{"compound": "O vacancy with 2 N in place of 2 O beside it near the interface of Al2O3 on As-terminated In0.5Ga0.5As(001)", "system": "a-Al₂O₃ region, 1.0 Å from interface 1 (top face of As-terminated In₀.₅Ga₀.₅As(001) facing Al₂O₃)", "method": "HSE06", "remark": "one site in one model; includes a wider rearrangement of the stack; its depth differs with its charge; not checked against measurements", "passivation reaction energy (exothermic negative), exchanging atoms with N₂ and O₂ gas molecules, Fermi level at mid-gap of In₀.₅Ga₀.₅As [eV]": 6.49}